Simulation summary

| Compound | Case | Functional | Remark | Al 2p3/2 core-level binding energy (CLBE, Fermi-level reference, aligned to one measured peak) [eV] | ΔE_B(Al 2p3/2) relative to the substrate line [eV] | Al 2p3/2 initial-state shift vs. the substrate line [eV] | Al 2p3/2 core-level shift from the substrate line (final-state part only) [eV] |
|---|---|---|---|---|---|---|---|
| adsorbate-free Al(111) | surface Al atom (bonded to 9 Al, and to Sn of the adsorbate; 0.1 Å above the adsorbate-free surface's top heavy atom) beside intact adsorbed Sn(NMe2)4, coverage 0.91 per nm² | r²SCAN ΔSCF on r²SCAN+rVV10 geometries | its lab check passed, but had no case like this; partly dissociated, with a bond stretched by over 18%; at best metastable, as a reacted form is lower | 72.56 | -0.09 | -0.01 | -0.08 |